First-principles data

Compound  Space group  Theory  Remark  Formation energy [eV/atom]
orthorhombic GaAl6P2As5  Imm2, #44  PBEsol  -  -0.45
Sr2MgI6  C2/m  r2SCAN+D3(BJ)  -  -1.93
cubic WMnFeAl  F-43m, #216  r2SCAN  -  -0.10
Bi4As2S3  P-3m1  SevenNet-l3i5+D3(BJ) (machine-learned potential)  -  -0.25
tetragonal NaHg2GaO4  I-42m, #121  HSE06  -  -1.04
hexagonal ZrCo5  P6/mmm, #191  HSE06  doubtful  -0.14
monoclinic Ti4Si3Ge  P2/m, #10  PET-OMAD-S (machine-learned potential)  -  -0.60
tetragonal SrY2F8  P4/mmm, #123  LDA  doubtful: it includes the strain energy of another functional's geometry  -4.32
orthorhombic BaNiBi2  Cmcm, #63  PBEsol  -  -0.52
tetragonal PbSnZnSe3  I4mm, #107  SevenNet-0 (machine-learned potential)  -  -0.46
orthorhombic IrAsTe  Pca21, #29  r2SCAN  -  -0.52
trigonal Ga2Al4AsBi5  P3m1, #156  GAM  -  0.39
InAlPSb  P2221  SCAN  doubtful: it includes the strain energy of another functional's geometry  -0.29
orthorhombic MgHf3Ir2NiIn2  Amm2, #38  r2SCAN+rVV10  -  -0.61
cubic Pb6SiS8  F-43m, #216  HSE06  -  -0.48
rhombohedral La2AlTe  R-3m, #166  LAK  doubtful: it includes the strain energy of another functional's geometry  -0.96
TiGa7  Fm-3m  HSE06  -  -0.07
tetragonal VTaMoMn  P42/mmc, #131  LDA  doubtful: it includes the strain energy of another functional's geometry  -0.13
C8H6Te2  P21/c  rVV10  -  0.15
trigonal Mo3Co4Sn2  P-3m1, #164  HSE06  doubtful  0.06
In6NP3As2  Pm  PBEsol  -  -0.10
hexagonal Ba5Ga6  P-6m2, #187  HSE06  -  -0.43
hexagonal NaCaLuH6  P-6, #174  BEEF-vdW  -  -0.49
hexagonal LaCdGa  P63/mmc, #194  r2SCAN  -  -0.57